First-principles data

HSE06 hybrid DFT gives LuAlF6 [P42/mcm] a calculated minimum direct band gap of 9.72 eV.
r2SCAN meta-GGA gives LaAgBi$_{2}$ [P4/nmm] a volume per atom of 28.7 Å³/atom.
r2SCAN+rVV10 gives ZrCBr [C2/m] an in-plane averaged ω$_{p}$ of 4.97 eV.
r2SCAN with the coupling to phonons gives ScAg$_{2}$ [I4/mmm] a linear specific heat coefficient at the r2SCAN level of 2.91 mJ/(mol K²).